DFT results

Crystal; Case; Theory; Remark; Result
α-cristobalite SiO2(101) surface with 4.9 single silanol groups per nm²; "band of the symmetric N-C stretch of CH3 bonded to N (mixed with the rock of CH3 bonded to N; Si-N stretch of N bonded to two C and Si; the higher in wavenumber of 2 such; one mode per cell) at the reacting site after the step Hf-O-H* + SiH(NMe2)3 → Hf-O-SiH(NMe2)2* + HNMe2 (earlier: HfCl4 binds at O-H and loses Cl as HCl, then H2O replaces the grafted group's Cl with OH, releasing HCl (three times)), 1.6 nm² cell"; r2SCAN+rVV10; "not checked against measurements; the product may have lower forms"; I_IR per cell (E ⊥ surface) 19 km/mol
clean (110) surface of molybdenum; band of the antisymmetric Mo-C stretch of CH2 bonded to three Mo (one mode per cell) at the reacting site after the step Me* → CH2* + H* (earlier: Me is adsorbed alone), 1.1 nm² cell; r2SCAN+rVV10; "not checked against measurements; the product may have lower forms"; I_IR per cell (E ⊥ surface) 0.1 km/mol
β-Si3N4(0001) with 6.0 NH2/nm² and 6.0 NH/nm²; "band of the C-C stretch of CH2 bonded to C and Si (mixed with the C-C stretch of CH3 bonded to C; rock of CH3 bonded to C; the lower in wavenumber of 2 such; one mode per cell) at the reacting site after the step N-H* + Si(nPr)(OMe)3 → N-Si(nPr)(OMe)2* + MeOH, 1.5 nm² cell"; rev-vdW-DF2; "not checked against measurements; the product may have lower forms"; I_IR per cell (E ⊥ surface) 0.1 km/mol
bare Ge(100), with buckled dimers (p(2×2)); band of the antisymmetric C-H stretch of CH3 bonded to C (7 modes per cell) at the reacting site after the step Hf(NEtMe)4 → Hf(NEtMe)3* + NEtMe*, 1.3 nm² cell; rev-vdW-DF2; "not checked against measurements; the product may have lower forms"; I_IR per cell (E ⊥ surface) 26 km/mol
clean (2 × 1) Si(001) surface; band of the Sn-B stretch of BH2 bonded to Si and Sn (one mode per cell) at the reacting site after the step BH3(g) → BH2* + H* (at the two atoms of one dimer (bare Si and bare Sn)), 2.4 nm² cell; rev-vdW-DF2; "not checked against measurements; the product may have lower forms"; I_IR per cell (E ⊥ surface) 0.2 km/mol
amorphous InGaZnO4 surface model (OH coverage = 6.9 nm⁻²); band of the antisymmetric deformation of CH3 bonded to Si (6 modes per cell) at the reacting site after the step O-H* + SiMe3(NMe2) → O-SiMe3* + HNMe2, 1.2 nm² cell; PBEsol; "not checked against measurements; one small patch, and a learned potential made the glass; the product may have lower forms"; I_IR per cell (E ⊥ surface) 4.6 km/mol
saturated GaAs(110) with one Ga–OH bond per topmost Ga and one As–H bond per topmost As; "band of the torsion of OH bonded to Ga (the highest in wavenumber of 3 such; one mode per cell) at the reacting site after the step O-H* + MoO2Cl2 → O-MoO2Cl* + HCl, 1.4 nm² cell"; rev-vdW-DF2; "not checked against measurements; the product may have lower forms"; I_IR per cell (E ⊥ surface) 11 km/mol
hydroxylated α-Al2O3(0001), with 15.3 bridging OH per nm²; "band of the bend of OH bonded to two Al (the 3rd highest in wavenumber of 3 such; 2 modes per cell) at the reacting site before the step Ru(dmbd)(CO)3 → Ru(dmbd)(CO)2* + CO (dmbd = 2,3-dimethylbutadiene), 1.4 nm² cell"; PBEsol; "not checked against measurements; less sure, as it couples to atoms that were held; rough, from few k-points"; in-plane infrared intensity I_x + I_y per cell 1200 km/mol
(-111) facet of monoclinic HfO2 hydroxylated to 2.3 terminal and 2.3 bridging OH sites per nm²; "band of the antisymmetric Hf-O stretch of O bonded to four Hf (mixed with the symmetric Hf-O stretch of OH bonded to two Hf; Hf-O stretch of O bonded to C and Hf; one mode per cell) at the reacting site after the step O-H* + Hf(OMe)4 → O-Hf(OMe)3* + MeOH, 1.3 nm² cell"; PBEsol; "not checked against measurements; the product may have lower forms; less sure, as it couples to atoms that were held"; I_IR per cell (E ⊥ surface) 33 km/mol